DFT results

[ωB97X-D3(BJ)] gas-phase ligand exchange WOCl4 + CH3C(O)OH → WO(CH3C(O)O)Cl3 + HCl: entropy change of the reaction at 298 K and 1 bar = -25.8 J/(mol K), change in zero-point energy on reaction = -11.9 kJ mol⁻¹
[HSE06] hexagonal GaN, calcium-cadmium pair (Ca_Ga–Cd_Ga), net spin 0 μB at charge 0 and 1 μB at charge -1 (remark: the spin is unsure; may be a broken-symmetry spin state; such energies were too low in their lab check): vertical luminescence energy for conduction-band electron capture, initial defect charge 0 = 2.20 eV, vertical photoionisation energy for hole release from charge state 0 = 1.02 eV
[DD-PBE0] zirconium replacing Hf at the (110) twin boundary in monoclinic HfO2, charge 0, one solute atom per 1.15 nm² (remark: not checked against measurements): solute segregation energy to the energetically preferred site from a substitutional site in bulk HfO2 (negative if bound) = -0.03 eV
[RPBE//r²SCAN+rVV10] clean AlAs(110), reaction NH3(g) → NH2* + H* (dissociative adsorption; NH2 goes to the Al atom and H to the As atom) at two bonded surface atoms (bare Al and bare As), 1.36 nm² cell (remark: not checked against measurements): E_ads before reaction (negative = bound) = -1.16 eV, relative energy of the product (non-interacting reactants taken as zero) = 0.16 eV
[r2SCAN] Ag diffusion along the Σ5 (310)[001] symmetric tilt grain boundary in bcc Mo (remark: this method missed its lab check): energy change on segregation from the lowest-energy site in bulk Mo (negative if energetically favourable) = -0.73 eV
[RPBE//r²SCAN+rVV10] α-AlF3(01-12) at the pentacoordinated surface site, ligand transfer F* + TiCl4 → Cl* + TiFCl3, which hands Cl to a top Al atom (originally bonded to 5 F; already with 2 Cl in place of as many F), 1.92 nm² cell (remark: not checked against measurements; other bonds change too; the ligand ends on another atom): reaction energy ΔE = E(separated products) − E(separated reactants) = -0.06 eV
[rev-vdW-DF2] SiH2I adsorbed on Ru/Si-terminated CsCl-type RuSi(110) precovered with 12.3 F per nm², 0.97 nm² cell (remark: the surface itself rearranges; the layer rearranges into a lower form than its reference; an adsorbed state may be short-lived; the layer has a lower arrangement that the search missed; may include a further rebuilding of the surface): sum of net atomic Bader charges over the adsorbate = 0.51 e, ΔWF on adsorption = -0.83 eV, highest-frequency harmonic mode of the adsorbate = 2217 cm^-1
[r²SCAN+rVV10] bare Ru(0001) surface, gain peak (mostly the C-O stretch of O bonded to C and Cu) in the infrared difference spectrum (after less before, reacting groups only, field normal to the surface, 20 cm-1 line width) of the step Cu(acac)2 → Cu(acac)* + acac*, 1.0 nm² cell (remark: not checked against measurements; the product may have lower forms): increase in infrared intensity per cell (equivalent single line of the same height) = 7.7 km/mol
[ωB97M-V//ωB97X-D3(BJ)] the gas-phase ligand exchange Pt(acac)2 + SiH2I2 → Pt(acac)I + SiH2IOC(CH3)(CHC(CH3)(O)), acac: acetylacetonate: Eckart-barrier tunneling enhancement factor at the highest saddle point at 100 °C = 1, Eckart-barrier tunneling enhancement factor at the highest saddle point at 200 °C = 1, Eckart-barrier tunneling enhancement factor at the highest saddle point at 300 °C = 1, Eckart-barrier tunneling enhancement factor at the highest saddle point at 400 °C = 1
[PBEsol on rescaled r²SCAN geometries] Al3Os2 in I4/mmm, tetragonal, isolated [100] nanowire with a diameter of 0.63 nm, made, 7 atoms per repeat, as Al4Os3, 300 K, current along the wire (remark: not checked against measurements; functionals differ widely on its moments): conductance in the ballistic limit (Fermi energy shifted by -0.2 eV) = 6.50 G₀, conductance in the ballistic limit (Fermi energy shifted by -0.1 eV) = 5.31 G₀, conductance in the ballistic limit (Fermi energy shifted by +0.1 eV) = 3.94 G₀, conductance in the ballistic limit (Fermi energy shifted by +0.2 eV) = 3.96 G₀
[HSE06] Mg,Ta-codoped polar orthorhombic Hf0.5Zr0.5O2 (Pca2₁) with 3.12% Mg and 6.25% Ta on the cation sites, stress-free, one quasi-random Zr15Hf14Ta2MgO64 cell, single domain, axis 1 the long one and 3 along the polarization as counted from fluorite (remark: not checked against measurements): elastic stiffness constant C11 = 347 GPa, elastic stiffness constant C22 = 406 GPa, elastic stiffness constant C33 = 399 GPa, elastic stiffness constant C23 = 128 GPa, elastic stiffness constant C13 = 95 GPa, elastic stiffness constant C12 = 131 GPa
[rev-vdW-DF2] SiH3Cl adsorbed on (112)-oriented, Si-terminated tetragonal WSi2 after prior adsorption of 6.4 Br atoms/nm², 1.24 nm² cell (remark: the surface itself rearranges; the layer has a lower arrangement that the search missed): longest Si-H bond length in the adsorbate = 1.49 Å, Si–Cl bond distance in the adsorbate = 2.08 Å